{"formula": "4H-carborundum", "sg": "#186", "case": "complex formed by the C self-interstitial and O in an interstitial position, net magnetization 0 μB (q = 0), 1 μB (q = -1), metastable geometry for q = 0", "xc": "HISS + one-dimensional multiphonon theory with HSE06 coupling", "remark": "other routes probably dominate; such values missed their lab check badly, and real capture can be far faster", "direct multiphonon capture cross-section at 300 K (hole capture at charge -1) [cm²]": 1.3e-20}